First-principles data

Task: estimate the GGA-PBEsol result for Pd₂AuSn₂ (P3m1).
Answer: c-axis resistivity–mean free path product 24.19 10⁻¹⁶ Ω m²

Task: estimate the r²SCAN result for LuIn2Al (P4/mmm).
Answer: c-axis resistivity–mean free path product 12.72 10⁻¹⁶ Ω m²

Q: What does r²SCAN give for Ti₃W₂Ru (P4/mmm)?
A: The c-axis resistivity–mean free path product is 12.19 10⁻¹⁶ Ω m².

Task: estimate the BEEF-vdW result for Ru₂Al₃ (I4/mmm).
Answer: c-axis resistivity–mean free path product 32.21 10⁻¹⁶ Ω m²

Q: What does r²SCAN give for Ti5In (P4/mmm)?
A: The c-axis resistivity–mean free path product is 99.67 10⁻¹⁶ Ω m².

Task: estimate the r²SCAN result for Hf₄CoSi (I422).
Answer: c-axis resistivity–mean free path product 9.086 10⁻¹⁶ Ω m²

Task: estimate the GGA-PBEsol result for HfZrZn (P6₃/mmc) (constrained to the HfZrAl lattice).
Answer: c-axis resistivity–mean free path product 8.569 10⁻¹⁶ Ω m²

Q: What does r²SCAN give for AlB2-type tantalum diboride?
A: The c-axis resistivity–mean free path product is 5.535 10⁻¹⁶ Ω m².

Task: estimate the GGA-PBEsol result for HfPdCu (P4/nmm).
Answer: c-axis resistivity–mean free path product 21.85 10⁻¹⁶ Ω m²

Q: What does r²SCAN give for LaZn2Al2 (I4/mmm)?
A: The c-axis resistivity–mean free path product is 21.73 10⁻¹⁶ Ω m².

Task: estimate the r²SCAN result for Pd5In (P-62m) (on the lattice of Ag5In).
Answer: c-axis resistivity–mean free path product 16.77 10⁻¹⁶ Ω m²

Q: What does GGA-PBEsol give for SrAgIn₂Ge (I4mm)?
A: The c-axis resistivity–mean free path product is 80.28 10⁻¹⁶ Ω m².